Calculated properties

MgZn<sub>3</sub>Se<sub>4</sub> in Pm, No. 6 by PBEsol+D3(BJ) => volume 23.1 Å³ per atom
Zn2STe in P3m1, +2% uniaxial strain along [11-20] by Stillinger-Weber (force field) (remark: without LO-TO splitting) => top optical phonon 440 cm⁻¹
Cd<sub>2</sub>HgSTe<sub>2</sub> in Cm, No. 8 by PBEsol (remark: without LO-TO splitting) => top optical phonon 257 cm⁻¹
NaAlS<sub>2</sub> in P-4m2, No. 115 by LDA => calculated band gap 2.35 eV
Ge7Sb in R3m by RPA@r2SCAN => energy of formation 0.39 eV per atom
Ag<sub>2</sub>GeTeO<sub>6</sub> in R3, No. 146, on the lattice of Ag2SiTeO6 by HSE06 (remark: without LO-TO splitting) => top optical phonon 745 cm⁻¹
ScGaAl2N4 in Cmmm, -1% biaxial strain in the (100) plane by PET-OMat-S (machine-learned potential) => mean lattice thermal conductivity at 300 K 13.08 W/(m K), mean lattice thermal conductivity at 300 K with a single isotope of each element 13.15 W/(m K)
BaSrAg<sub>2</sub>S<sub>2</sub>Se in Cm, No. 8 by HSE12 => calculated smallest direct gap 2.278 eV
ZnO in F-43m, +1.2% uniaxial strain along [001] by LDA => energy relative to the unstrained cell 0.231 meV/atom, uniaxial stress, positive in tension 0.713 GPa
ZnLa<sub>2</sub> in Cmcm, No. 63 by PET-MAD-S 1.6 (machine-learned potential) (remark: doubtful: it relaxed to a cell whose proportions differ from the given one's by over 8%) => volume 29.4 Å³ per atom
Al<sub>5</sub>P<sub>2</sub>As<sub>3</sub> in I-4m2, No. 119 by BLYP => mean electronic relative permittivity 8.490, long-wavelength refractive index (mean over directions) 2.914
In<sub>4</sub>SbAs<sub>5</sub> in Imm2, No. 44 by HSE06 => energy of formation -0.16 eV per atom